one-shot HSE06 on r2SCAN+rVV10 orbitals and geometries gives a vacuum-separated ZrO2 (101) slab containing 5 cation planes and constructed from the tetragonal structure (space group P42/nmc) (top and bottom surfaces each with 1 H2O added per 45 Å², Miller indices of the 3.6 × 3.6 × 5.2 Å cell) (remark: not checked against measurements; sensitive to the arrangement of H; the k-mesh can miss a band edge) a VBM depth below the mean vacuum level of the two faces of 7.68 eV, an EA (average of both surfaces) of 1.98 eV and a calculated electronic band gap (counting any surface states) of 5.70 eV. one-shot HSE06 on r2SCAN+rVV10 orbitals and geometries gives an unsupported 8-cation-layer (101) slab cleaved from ferroelectric o-HfO2 (Pca21) (polar axis ∥ c, HCl coverage of 3 per 36 Å² cell on each face, face signs from as-cut P) (remark: not checked against measurements; the film left that phase as it relaxed, and what it became depends on the search; sensitive to the arrangement of H; the k-mesh can miss a band edge) an ionisation energy EI on the P+ side of 8.29 eV, an IP (P⁻ surface) of 8.58 eV, an electron affinity χ of the positively poled surface of 2.75 eV, a depth of the conduction band minimum below the vacuum level of the negative polar face of 3.04 eV and a calculated electronic band gap (counting any surface states) of 5.54 eV. HSE06 on r2SCAN+rVV10 geometries predicts that an unsupported 8-cation-layer (011) slab cleaved from ferroelectric o-Hf0.5Zr0.5O2 (Pca21) (c as the polar axis, Hf layers alternating with Zr layers, 37 Å² surface cell with 1 H⁺ bound to the negative side and 1 OH⁻ to the positive side) (remark: not checked against measurements; sensitive to the arrangement of H; the k-mesh can miss a band edge) has an ionisation energy EI on the P+ side of 7.79 eV, an IP (P⁻ surface) of 6.36 eV, an electron affinity χ of the positively poled surface of 2.85 eV, a depth of the conduction band minimum below the vacuum level of the negative polar face of 1.42 eV and a calculated electronic band gap (counting any surface states) of 4.94 eV.